Relaxed structures from a DFT study of Si on In's site next to Zn on Ga's site in InGaAs2 (P-4m2)

They can include metastable forms and reference structures, such as a clean host or a free molecule. Learned potentials proposed many of the starting structures, and made any amorphous part.

A periodic cell (As128Ga63In63SiZn), relaxed in HSE06:
256
Lattice="-16.6389 0 11.8529 16.6389 0 11.8529 0 16.6389 -11.8529" pbc="T T T"
As 0.003 14.56 -10.26
Ga -2.067 14.56 -8.883
As 2.08 16.636 -7.52
In -4.158 12.481 -5.923
In 0.017 12.497 -5.896
In 0.012 16.636 -5.91
As 0.008 6.228 -4.347
As -4.165 10.397 -4.336
As -0.001 10.397 -4.329
As 4.157 10.393 -4.33
As -8.322 14.559 -4.337
As -4.15 14.561 -4.326
As 0.038 14.581 -4.281
As 4.158 14.557 -4.329
As 8.285 14.582 -4.29
Ga -2.088 10.394 -2.966
Ga 2.077 10.393 -2.958
Ga -6.239 14.559 -2.967
Ga 10.391 14.558 -2.958
Ga 2.13 14.544 -2.904
Ga 6.194 14.545 -2.92
Ga -2.071 14.558 -2.95
As -2.078 8.314 -1.598
As 2.078 8.315 -1.593
As -6.246 12.48 -1.599
As -2.089 12.469 -1.601
As 2.067 12.462 -1.571
As 6.246 12.457 -1.594
As 2.238 16.634 -1.439
In -4.155 4.164 0.004
In 0.001 4.16 0.001
In 4.159 4.174 0.001
In -8.317 8.324 0
In -4.16 8.323 0.001
In -0.003 8.324 0.006
In 8.319 8.318 -0.001
In 4.157 8.357 0.005
In -8.326 12.482 -0.004
In -4.167 12.48 -0.001
In -0.031 12.494 0.018
In 4.167 12.541 -0.013
In 8.329 12.471 -0.002
In -4.136 16.635 0
Si 4.183 16.624 0.002
In 8.292 16.637 0.029
In 0.017 16.605 0.055
As 4.166 14.734 1.457
As -4.15 2.08 1.597
As 0.003 2.077 1.594
As 4.159 2.084 1.59
As -8.315 6.243 1.597
As -4.153 6.241 1.601
As 0.001 6.237 1.596
As 8.317 6.239 1.598
As 4.158 6.26 1.593
As -12.48 10.384 1.591
As -8.322 10.403 1.596
As -4.165 10.402 1.6
As 0.001 10.399 1.599
As 8.32 10.398 1.595
As 12.486 10.402 1.598
As 4.15 10.453 1.591
As -0.024 14.542 1.611
As -12.483 14.555 1.589
As -8.331 14.56 1.594
As -4.187 14.558 1.597
As 8.351 14.551 1.592
As 12.494 14.559 1.596
Ga -2.095 14.555 2.938
Zn 2.073 14.603 2.921
Ga 6.241 14.615 2.889
Ga -6.222 2.08 2.97
Ga -2.069 2.078 2.971
Ga 2.082 2.077 2.962
Ga 6.235 2.082 2.961
Ga -6.233 6.242 2.964
Ga -2.07 6.235 2.975
Ga 2.079 6.238 2.966
Ga 10.392 6.234 2.972
Ga 6.235 6.251 2.964
Ga -10.401 10.393 2.962
Ga -6.246 10.408 2.97
Ga -2.079 10.405 2.964
Ga 2.076 10.417 2.991
Ga 6.23 10.424 2.952
Ga 10.403 10.4 2.961
Ga 14.567 10.406 2.972
Ga -14.557 14.557 2.961
Ga -10.409 14.557 2.96
Ga -6.258 14.56 2.967
Ga 10.423 14.558 2.968
As -2.069 -0.001 4.344
As -6.237 4.161 4.333
As -2.065 4.15 4.35
As 2.079 4.153 4.333
As 6.238 4.163 4.332
As -10.403 8.307 4.325
As -6.238 8.322 4.331
As -2.079 8.32 4.333
As 2.08 8.313 4.327
As 6.234 8.337 4.323
As 10.397 8.319 4.33
As -14.56 12.48 4.334
As -10.402 12.478 4.333
As -6.254 12.488 4.348
As -2.08 12.484 4.331
As 2.098 12.507 4.279
As 6.205 12.527 4.282
As 10.4 12.48 4.333
As 14.573 12.488 4.35
As -2.082 16.63 4.331
As 2.08 16.636 4.326
As 6.233 16.634 4.334
In -4.154 0 5.932
In 4.159 -0.002 5.925
In 8.309 0 5.935
In -8.338 4.141 5.901
In 8.303 4.147 5.947
In -4.156 4.159 5.931
In 4.159 4.169 5.924
In 12.477 4.157 5.93
In -16.637 8.318 5.925
In -12.481 8.315 5.924
In -8.321 8.314 5.92
In -4.157 8.32 5.926
In 0.004 8.324 5.925
In 4.156 8.328 5.923
In 8.313 8.327 5.919
In 12.477 8.318 5.923
In -12.48 12.469 5.927
In -8.336 12.494 5.95
In -4.156 12.481 5.924
In 0.041 12.482 5.885
In 4.127 12.475 5.901
In 8.289 12.501 5.891
In 0.019 4.14 5.955
As -12.475 2.082 7.529
As -8.319 2.079 7.519
As -4.149 2.08 7.526
As 4.159 2.08 7.522
As 12.468 2.076 7.526
As -12.479 6.232 7.513
As -8.329 6.226 7.504
As -4.161 6.24 7.522
As -0.002 6.24 7.523
As 4.16 6.245 7.521
As 8.32 6.245 7.518
As 12.48 6.24 7.52
As -8.318 10.395 7.518
As -4.158 10.4 7.52
As 0.002 10.411 7.51
As 4.164 10.406 7.517
As 8.307 10.417 7.5
As -4.17 14.561 7.524
As -0.001 14.558 7.501
As 4.156 14.56 7.503
As 0.039 2.055 7.57
As 8.286 2.061 7.56
Ga -14.562 2.082 8.889
Ga -10.398 2.082 8.893
Ga -6.235 2.079 8.888
Ga -2.07 2.078 8.9
Ga 2.131 2.08 8.945
Ga 6.196 2.095 8.927
Ga 10.389 2.082 8.896
Ga 14.553 2.083 8.891
Ga -14.559 6.237 8.886
Ga -10.401 6.235 8.885
Ga -6.246 6.232 8.881
Ga -2.082 6.242 8.893
Ga 10.401 6.247 8.888
Ga 14.565 6.236 8.883
Ga 2.078 6.252 8.886
Ga 6.241 6.256 8.883
Ga -10.396 10.383 8.881
Ga -6.236 10.394 8.888
Ga -2.073 10.402 8.882
Ga 2.079 10.404 8.88
Ga 6.237 10.405 8.883
Ga 10.388 10.408 8.876
Ga -2.076 14.559 8.877
Ga 2.076 14.562 8.873
Ga 6.228 14.562 8.878
As -10.397 -0.001 10.255
As -6.225 0 10.258
As -2.036 0.003 10.264
As 10.359 0.001 10.264
As -14.559 4.161 10.259
As -10.398 4.161 10.26
As -6.242 4.158 10.257
As -2.083 4.161 10.261
As 2.072 4.174 10.266
As 6.247 4.179 10.262
As 10.404 4.165 10.258
As 14.559 4.161 10.259
As -10.402 8.314 10.258
As -6.242 8.313 10.255
As -2.082 8.323 10.257
As 2.079 8.325 10.258
As 6.242 8.326 10.258
As 10.398 8.327 10.253
As -6.234 12.475 10.256
As -2.077 12.481 10.252
As 2.079 12.482 10.25
As 6.236 12.483 10.252
As 6.093 0.01 10.383
In -12.482 0.001 11.847
In -8.313 -0.001 11.849
In 16.63 0 11.847
In 4.16 4.118 11.831
In 0.003 12.481 11.847
In 4.156 12.469 11.847
In 12.46 0 11.853
In -8.32 4.16 11.855
In -4.164 4.157 11.857
In -0.011 4.159 11.862
In 8.33 4.169 11.854
In -4.162 8.318 11.855
In -0.003 8.322 11.852
In 4.16 8.294 11.851
In -4.152 12.478 11.852
As 4.157 1.916 13.313
As -8.323 2.078 13.448
As -0.013 2.08 13.449
As 8.338 2.087 13.445
As -0.004 6.243 13.448
As 4.159 6.196 13.439
As 0.001 10.403 13.447
As -4.166 2.077 13.451
As -4.166 6.237 13.453
Ga 2.063 2.02 14.811
Ga 6.247 2.022 14.775
Ga -6.247 2.076 14.821
Ga -2.091 2.072 14.826
Ga -2.084 6.239 14.819
Ga 2.079 6.234 14.811
Ga 6.238 6.224 14.809
Ga 2.08 10.397 14.815
As 2.102 4.138 16.142
As 6.214 4.12 16.141
As -10.403 0 16.184
As -6.249 -0.001 16.195
As 10.406 0 16.188
As -6.252 4.151 16.199
As -2.081 4.158 16.186
As -2.08 8.321 16.185
As 2.081 8.315 16.179
In -4.158 -0.001 17.777
In 0.017 0.013 17.766
In 4.13 0.016 17.772
In 8.32 0 17.776
In 0.018 4.141 17.758
In 4.156 4.148 17.772
As -0.008 2.081 19.378
As -2.096 -0.001 22.108
As 2.074 -0.001 22.106

A periodic cell (As128Ga63In63SiZn), relaxed in DD-r2SCAN (8% exact exchange):
256
Lattice="-16.578 0 11.8196 16.578 0 11.8196 0 16.578 -11.8196" pbc="T T T"
As 0.003 14.507 -10.227
Ga -2.06 14.507 -8.857
As 2.072 16.575 -7.502
In -4.144 12.436 -5.905
In 0.016 12.451 -5.879
In 0.011 16.576 -5.893
As 0.007 6.205 -4.331
As -4.151 10.359 -4.32
As -0.002 10.359 -4.313
As 4.141 10.355 -4.313
As -8.292 14.506 -4.32
As -4.136 14.508 -4.31
As 0.038 14.528 -4.265
As 4.142 14.504 -4.312
As 8.254 14.529 -4.274
Ga -2.081 10.356 -2.957
Ga -6.217 14.506 -2.958
Ga 2.068 10.355 -2.95
Ga -2.064 14.504 -2.941
Ga 2.121 14.491 -2.896
Ga 6.172 14.491 -2.912
Ga 10.354 14.505 -2.95
As -2.071 8.284 -1.597
As 2.07 8.284 -1.592
As -6.224 12.435 -1.598
As -2.082 12.423 -1.599
As 2.059 12.416 -1.571
As 6.222 12.411 -1.592
As 2.228 16.573 -1.438
In -4.14 4.149 0.004
In 0 4.145 0.001
In 4.143 4.159 0.002
In -8.287 8.293 0
In -4.145 8.293 0.001
In -0.003 8.294 0.006
In 4.141 8.326 0.005
In 8.288 8.287 -0.001
In -8.296 12.436 -0.003
In -4.152 12.435 -0.001
In -0.031 12.449 0.019
In 8.298 12.426 -0.002
In 4.15 12.494 -0.011
In -4.121 16.574 0.001
Si 4.166 16.562 0.003
In 8.263 16.576 0.027
In 0.016 16.544 0.054
As 4.146 14.679 1.459
As -4.135 2.072 1.596
As 0.002 2.07 1.594
As 4.143 2.077 1.59
As -8.286 6.221 1.596
As -4.138 6.218 1.6
As 0 6.215 1.596
As 4.142 6.237 1.593
As 8.286 6.217 1.597
As -12.435 10.346 1.591
As -8.292 10.365 1.595
As -4.15 10.365 1.599
As 0.001 10.361 1.598
As 4.134 10.414 1.59
As 8.289 10.36 1.595
As 12.439 10.364 1.598
As -12.438 14.501 1.589
As -8.301 14.507 1.594
As -4.171 14.505 1.596
As -0.021 14.49 1.612
As 8.319 14.498 1.591
As 12.447 14.506 1.596
Ga 6.207 10.386 2.944
Ga -2.085 14.502 2.93
Zn 2.066 14.549 2.911
Ga 6.216 14.562 2.881
Ga -6.2 2.072 2.962
Ga -2.063 2.07 2.963
Ga 2.074 2.069 2.954
Ga 6.212 2.075 2.953
Ga -6.211 6.219 2.956
Ga -2.064 6.213 2.967
Ga 2.071 6.216 2.958
Ga 6.212 6.228 2.956
Ga 10.353 6.211 2.964
Ga -10.364 10.355 2.954
Ga -6.223 10.37 2.962
Ga -2.072 10.367 2.956
Ga 2.068 10.38 2.982
Ga 10.364 10.362 2.953
Ga 14.512 10.368 2.964
Ga -14.505 14.503 2.953
Ga -10.371 14.504 2.952
Ga -6.235 14.507 2.959
Ga 10.384 14.505 2.96
As -2.062 0 4.328
As -6.215 4.145 4.317
As -2.058 4.135 4.334
As 2.071 4.139 4.318
As 6.215 4.148 4.316
As -10.365 8.277 4.31
As -6.216 8.292 4.316
As -2.072 8.29 4.317
As 2.072 8.285 4.311
As 6.21 8.307 4.308
As 10.358 8.289 4.314
As -14.508 12.434 4.319
As -10.364 12.432 4.318
As -6.231 12.443 4.333
As -2.072 12.438 4.315
As 10.361 12.434 4.317
As 14.519 12.443 4.335
As 2.091 12.466 4.26
As 6.181 12.482 4.266
As -2.073 16.57 4.315
As 2.073 16.571 4.305
As 6.209 16.573 4.317
In -4.14 0 5.916
In 4.144 -0.001 5.909
In 8.279 0.001 5.919
In -8.309 4.126 5.884
In -4.142 4.144 5.914
In 0.018 4.125 5.939
In 8.273 4.132 5.931
In 12.432 4.142 5.914
In 4.143 4.154 5.908
In -16.577 8.288 5.908
In -12.436 8.284 5.907
In -8.291 8.284 5.904
In -4.142 8.29 5.91
In 0.003 8.294 5.909
In 4.14 8.298 5.907
In 8.282 8.297 5.903
In 12.43 8.288 5.907
In -12.435 12.423 5.91
In -8.306 12.449 5.934
In -4.14 12.436 5.907
In 0.043 12.439 5.867
In 4.111 12.43 5.883
In 8.257 12.455 5.874
As -12.43 2.074 7.512
As -8.29 2.071 7.502
As -4.135 2.072 7.509
As 4.143 2.073 7.505
As 8.255 2.053 7.543
As 12.422 2.069 7.508
As -12.434 6.209 7.496
As -8.299 6.203 7.487
As -4.147 6.217 7.504
As -0.003 6.218 7.505
As 4.144 6.223 7.503
As 8.289 6.222 7.501
As 12.434 6.217 7.503
As -8.287 10.356 7.501
As -4.143 10.363 7.503
As 0.002 10.375 7.491
As 4.147 10.369 7.499
As 8.276 10.379 7.483
As -4.154 14.507 7.506
As -0.001 14.505 7.484
As 4.14 14.507 7.486
As 0.039 2.048 7.553
Ga 2.069 14.509 8.848
Ga -14.509 2.074 8.864
Ga -10.361 2.074 8.869
Ga -6.214 2.071 8.864
Ga -2.063 2.071 8.875
Ga 2.122 2.073 8.92
Ga 6.173 2.087 8.902
Ga 10.352 2.074 8.871
Ga 14.5 2.076 8.866
Ga -14.506 6.214 8.861
Ga -10.364 6.212 8.86
Ga -6.224 6.209 8.856
Ga -2.075 6.219 8.868
Ga 2.069 6.229 8.861
Ga 6.218 6.233 8.858
Ga 10.362 6.224 8.864
Ga 14.511 6.213 8.858
Ga -10.358 10.345 8.857
Ga -6.213 10.356 8.862
Ga -2.066 10.365 8.857
Ga 2.071 10.366 8.855
Ga 6.213 10.367 8.859
Ga 10.349 10.37 8.852
Ga -2.068 14.506 8.852
Ga 6.205 14.509 8.854
As -10.359 -0.001 10.224
As -6.202 0 10.226
As -2.029 0.003 10.232
As 10.322 0.001 10.231
As -14.506 4.146 10.227
As -10.361 4.146 10.228
As -6.22 4.143 10.225
As -2.076 4.147 10.228
As 10.366 4.15 10.225
As 14.505 4.146 10.227
As 2.064 4.16 10.234
As 6.224 4.164 10.229
As -10.365 8.283 10.226
As -6.22 8.283 10.222
As -2.075 8.293 10.225
As 2.07 8.295 10.225
As 6.218 8.296 10.226
As 10.359 8.297 10.221
As -6.211 12.429 10.224
As -2.07 12.436 10.22
As 2.071 12.437 10.218
As 6.212 12.438 10.22
As 6.071 0.009 10.351
In -12.437 0.001 11.814
In -8.283 -0.001 11.816
In 12.414 0 11.819
In 16.569 0 11.814
In -8.291 4.145 11.823
In -4.15 4.142 11.823
In -0.011 4.144 11.828
In 4.145 4.105 11.798
In 8.299 4.154 11.82
In -4.147 8.287 11.822
In -0.003 8.292 11.819
In 4.143 8.264 11.817
In -4.137 12.433 11.818
In 0.002 12.435 11.814
In 4.141 12.423 11.815
As 4.141 1.91 13.279
As -8.293 2.071 13.414
As -4.151 2.069 13.417
As -0.013 2.073 13.415
As 8.307 2.079 13.411
As -4.152 6.214 13.419
As -0.005 6.22 13.414
As 4.143 6.173 13.406
As 0 10.365 13.414
Ga 6.224 2.015 14.733
Ga 2.055 2.012 14.769
Ga -6.224 2.069 14.78
Ga -2.083 2.064 14.784
Ga -2.077 6.216 14.778
Ga 2.07 6.21 14.77
Ga 6.215 6.202 14.768
Ga 2.071 10.359 14.774
As -10.365 0 16.136
As -6.226 -0.001 16.146
As 10.367 0 16.138
As -2.074 4.143 16.137
As 2.094 4.122 16.092
As 6.19 4.105 16.091
As -2.073 8.291 16.136
As 2.073 8.284 16.13
As -6.229 4.136 16.15
In -4.141 -0.001 17.727
In 0.018 0.012 17.715
In 4.114 0.015 17.721
In 8.289 0 17.726
In 0.018 4.126 17.708
In 4.14 4.132 17.722
As -0.007 2.073 19.327
As -2.088 -0.001 22.042
As 2.066 -0.001 22.041

A periodic cell (As128Ga63In63SiZn), relaxed in r2SCAN:
256
Lattice="-16.6121 0 11.8449 16.6121 0 11.8449 0 16.6121 -11.8449" pbc="T T T"
As 0.003 14.537 -10.248
Ga -2.065 14.537 -8.877
As 2.076 16.609 -7.52
In -4.153 12.462 -5.918
In 0.017 12.478 -5.892
In 0.011 16.61 -5.906
As 0.007 6.218 -4.339
As -4.159 10.38 -4.328
As -0.002 10.381 -4.321
As 4.15 10.377 -4.321
As -8.309 14.536 -4.328
As -4.144 14.538 -4.318
As 4.151 14.534 -4.32
As 0.038 14.559 -4.273
As 8.27 14.559 -4.282
Ga -2.085 10.378 -2.963
Ga 2.072 10.377 -2.956
Ga -6.229 14.536 -2.964
Ga 10.374 14.535 -2.956
Ga -2.068 14.534 -2.948
Ga 2.126 14.52 -2.901
Ga 6.184 14.521 -2.917
As -2.075 8.301 -1.601
As 2.074 8.302 -1.596
As -2.085 12.449 -1.603
As 2.063 12.442 -1.574
As 6.235 12.436 -1.596
As -6.236 12.46 -1.602
As 2.232 16.607 -1.44
In -4.149 4.158 0.004
In 0 4.154 0.001
In 4.152 4.168 0.001
In -8.304 8.31 0
In -4.153 8.31 0.001
In -0.003 8.311 0.006
In 4.15 8.344 0.005
In 8.305 8.305 0
In -8.313 12.462 -0.004
In -4.161 12.46 -0.001
In -0.031 12.475 0.02
In 4.159 12.521 -0.01
In 8.315 12.451 -0.002
In -4.129 16.608 0.001
Si 4.174 16.595 0.005
In 8.279 16.61 0.028
In 0.016 16.577 0.056
As 4.15 14.709 1.466
As -4.144 2.077 1.6
As 0.002 2.074 1.597
As 4.151 2.081 1.594
As -8.303 6.234 1.601
As -4.146 6.231 1.604
As 0 6.228 1.6
As 8.303 6.229 1.602
As 4.15 6.251 1.597
As -12.461 10.367 1.595
As -8.309 10.387 1.599
As -4.159 10.386 1.603
As 0.001 10.383 1.603
As 4.143 10.436 1.595
As 8.306 10.381 1.6
As 12.465 10.385 1.602
As -12.464 14.531 1.593
As -8.318 14.537 1.598
As -4.179 14.535 1.601
As -0.018 14.519 1.62
As 8.336 14.528 1.596
As 12.473 14.536 1.6
Ga -2.089 14.531 2.937
Zn 2.071 14.579 2.917
Ga 6.228 14.592 2.887
Ga -6.212 2.077 2.968
Ga -2.067 2.075 2.969
Ga 2.078 2.074 2.96
Ga 6.224 2.079 2.959
Ga -6.224 6.232 2.963
Ga -2.068 6.225 2.973
Ga 2.075 6.229 2.964
Ga 6.224 6.241 2.962
Ga 10.374 6.224 2.97
Ga -10.385 10.376 2.96
Ga -6.236 10.392 2.969
Ga -2.076 10.388 2.963
Ga 2.072 10.403 2.988
Ga 6.22 10.408 2.951
Ga 10.385 10.384 2.959
Ga 14.543 10.39 2.971
Ga -14.535 14.533 2.959
Ga -10.392 14.534 2.958
Ga -6.248 14.537 2.965
Ga 10.405 14.535 2.966
As -2.066 0 4.336
As -2.062 4.144 4.343
As 2.075 4.147 4.325
As -6.228 4.154 4.326
As 6.227 4.156 4.324
As -10.386 8.294 4.318
As -6.229 8.309 4.324
As -2.076 8.307 4.325
As 2.076 8.302 4.319
As 6.223 8.324 4.316
As 10.38 8.306 4.322
As -14.538 12.46 4.327
As -10.385 12.458 4.326
As -6.244 12.469 4.341
As -2.076 12.464 4.323
As 2.096 12.496 4.265
As 6.194 12.508 4.275
As 10.383 12.46 4.326
As 14.549 12.469 4.343
As -2.078 16.603 4.324
As 2.077 16.602 4.312
As 6.222 16.607 4.326
In -4.148 0 5.928
In 4.152 -0.002 5.922
In 8.296 0.001 5.931
In -8.326 4.134 5.897
In 8.289 4.14 5.944
In -4.15 4.152 5.927
In 4.151 4.162 5.921
In 12.457 4.15 5.926
In -16.611 8.305 5.921
In -12.461 8.302 5.92
In -8.308 8.301 5.916
In -4.151 8.307 5.923
In 0.003 8.311 5.921
In 4.148 8.315 5.919
In 8.299 8.314 5.915
In 12.456 8.305 5.92
In -12.461 12.449 5.923
In -8.323 12.475 5.946
In -4.148 12.461 5.92
In 0.043 12.464 5.879
In 4.119 12.456 5.896
In 8.274 12.481 5.886
In 0.018 4.133 5.952
As -12.455 2.078 7.528
As -8.306 2.076 7.519
As -4.143 2.077 7.527
As 4.151 2.077 7.522
As 12.447 2.073 7.525
As -12.46 6.223 7.513
As -8.316 6.216 7.504
As -4.155 6.23 7.522
As -0.003 6.23 7.522
As 4.152 6.235 7.521
As 8.306 6.235 7.518
As 12.46 6.23 7.52
As -8.305 10.378 7.518
As -4.152 10.384 7.52
As 0.002 10.396 7.508
As 4.156 10.39 7.516
As 8.293 10.4 7.5
As -4.163 14.537 7.523
As -0.001 14.535 7.501
As 4.149 14.536 7.503
As 0.039 2.051 7.571
As 8.271 2.057 7.56
Ga -14.54 2.079 8.883
Ga -10.382 2.078 8.887
Ga -6.226 2.076 8.883
Ga -2.066 2.075 8.894
Ga 2.127 2.077 8.94
Ga 6.185 2.091 8.922
Ga 10.372 2.079 8.89
Ga 14.529 2.08 8.885
Ga -14.536 6.227 8.88
Ga -10.385 6.225 8.879
Ga -6.237 6.222 8.875
Ga -2.079 6.232 8.887
Ga 2.074 6.242 8.88
Ga 6.231 6.246 8.877
Ga 10.384 6.237 8.882
Ga 14.541 6.226 8.876
Ga -10.38 10.367 8.876
Ga -6.226 10.377 8.882
Ga -2.07 10.386 8.876
Ga 2.075 10.387 8.874
Ga 6.226 10.388 8.877
Ga 10.37 10.392 8.87
Ga -2.073 14.536 8.871
Ga 2.073 14.538 8.867
Ga 6.218 14.539 8.872
As -10.38 -0.001 10.244
As -6.214 0 10.246
As -14.536 4.155 10.247
As -10.382 4.155 10.249
As -6.233 4.152 10.246
As -2.08 4.155 10.25
As 10.387 4.158 10.246
As 14.535 4.155 10.247
As -10.386 8.3 10.247
As -6.233 8.3 10.243
As -2.079 8.31 10.245
As 2.075 8.312 10.246
As 6.231 8.313 10.247
As 10.381 8.314 10.241
As -6.225 12.455 10.245
As -2.074 12.462 10.24
As 2.076 12.463 10.239
As 6.225 12.463 10.241
As -2.032 0.003 10.253
As 10.342 0.001 10.252
As 2.068 4.168 10.255
As 6.236 4.173 10.251
As 6.082 0.009 10.374
In -12.463 0.001 11.839
In -8.3 -0.001 11.841
In 12.439 0 11.844
In 16.603 0 11.838
In 4.153 4.113 11.824
In -8.308 4.153 11.848
In -4.158 4.151 11.849
In 8.316 4.163 11.846
In -4.155 8.305 11.847
In -0.003 8.309 11.845
In 4.152 8.28 11.843
In 4.149 12.449 11.839
In -4.145 12.459 11.844
In 0.002 12.461 11.839
In -0.011 4.152 11.854
As 4.15 1.913 13.308
As -8.31 2.075 13.444
As -4.16 2.073 13.447
As -0.014 2.076 13.445
As 8.325 2.084 13.441
As -4.16 6.227 13.449
As -0.005 6.233 13.444
As 4.152 6.186 13.436
As 0.001 10.387 13.443
Ga 2.06 2.015 14.801
Ga 6.237 2.018 14.765
Ga -6.238 2.073 14.811
Ga -2.088 2.069 14.816
Ga -2.081 6.229 14.809
Ga 2.074 6.223 14.802
Ga 6.228 6.214 14.8
Ga 2.076 10.38 14.805
As 2.099 4.129 16.125
As 6.203 4.113 16.125
As -10.387 0 16.169
As -6.239 -0.001 16.179
As 10.389 0 16.172
As -6.242 4.144 16.184
As -2.078 4.151 16.17
As -2.077 8.308 16.17
As 2.077 8.301 16.163
In 0.018 4.134 17.745
In -4.15 -0.001 17.765
In 0.019 0.012 17.753
In 4.121 0.015 17.759
In 8.306 0 17.765
In 4.149 4.141 17.76
As -0.008 2.077 19.369
As -2.093 -0.001 22.088
As 2.07 -0.001 22.086
